Calculated properties

peroxide defect formed by hole self-trapping (charge state +2) in amorphous In-Ga-Zn-O (In:Ga:Zn = 2:3:1), on atoms within a few Å of an O site at the top of the valence band, originally bonded to Ga at 1.86 Å, Zn at 1.88 Å, In at 2.06 Å by DD-PBE0 (remark: a learned potential made the glass; not checked against measurements, and a related check on crystals missed; a single hole may be bound too weakly; one site in one model; includes a lasting rearrangement of the glass; a lower form of another sort isn't counted) -> transition level ε(+2/+1) measured down from the CBM 2.12 eV, transition level ε(+2/+1) measured from the VBM 1.51 eV
H_i in amorphous InGaZnO4 generated with a cooling rate of 270 K/ps, 168-atom sample no. 4 by HISS (remark: a learned potential made the glass; not checked against measurements) -> E_CBM − ε(+1/-1) for the lowest-energy site at each q (hydride only at q = -1) -0.41 eV, E_c − E(+1/-1), lowest-energy site for each charge state 0.08 eV
O-site N dopant in amorphous InGaZnO (In/Ga/Zn = 1/2/1), at an O site originally bonded to Ga at 1.84 Å, Ga at 1.93 Å, In at 2.10 Å, Zn at 2.30 Å by HSE06 (relaxed in HSE06) (remark: a learned potential made the glass; not checked against measurements, and a related check on crystals missed; one site in one model) -> transition level ε(+1/0) measured down from the CBM 0.50 eV, transition level ε(0/-1) measured down from the CBM 1.68 eV, transition level ε(+1/-1) measured from the VBM 1.65 eV, transition level ε(+1/0) measured from the VBM 2.23 eV, transition level ε(0/-1) measured from the VBM 1.06 eV
C on B's site beside P on N's site in free-standing monolayer h-BN by dielectric-dependent range-separated hybrid r2SCAN (remark: the conduction band edge is a weakly bound state; such values missed their lab check) -> transition level ε(+1/0) measured down from the CBM 4.10 eV, transition level ε(0/-1) measured down from the CBM 0.78 eV
fluorine substituting for oxygen in amorphous indium gallium oxide with In:Ga = 1:5, at an O site originally bonded to Ga at 1.83 Å, Ga at 1.85 Å, In at 2.13 Å by HISS (remark: a learned potential made the glass; not checked against measurements; one site in one model; the ion has left its site, so it's more like an interstitial near a neutral vacancy) -> transition level ε(+1/-1) measured down from the CBM 0.08 eV
a-Ga-Zn-O (Ga:Zn = 1:2) containing an H_i defect, 156-atom sample no. 4 by r2SCAN meta-GGA (remark: a learned potential made the glass; not checked against measurements; the RPA puts such levels lower in energy) -> E_CBM − ε(+1/-1) for the lowest-energy site at each q (hydride only at q = -1) -0.70 eV, E_c − E(+1/-1), lowest-energy site for each charge state -0.70 eV
oxygen vacancy in amorphous In–Ga–O (In:Ga = 2:1), 180-atom sample no. 1 by HSE06 (relaxed in HSE06) (remark: a learned potential made the glass; not checked against measurements; the RPA puts such levels lower in energy) -> E_c − E(+2/0), lowest-energy site for each charge state -0.47 eV
oxygen interstitial defect in amorphous In-Ga-Zn oxide of metal composition In:Ga:Zn = 1:3:2, at a site where it rests at charge 0 as a peroxide ion, with O bonded to Zn at 1.98 Å, Zn at 2.07 Å, and O bonded to Ga at 1.85 Å, Ga at 2.13 Å by HISS (remark: a learned potential made the glass; not checked against measurements, and a related check on crystals missed; a single hole may be bound too weakly; one site in one model; includes a lasting rearrangement of the glass) -> transition level ε(0/-1) measured down from the CBM 1.19 eV, transition level ε(-1/-2) measured down from the CBM 1.96 eV, transition level ε(0/-1) measured from the VBM 2.68 eV, transition level ε(-1/-2) measured from the VBM 1.91 eV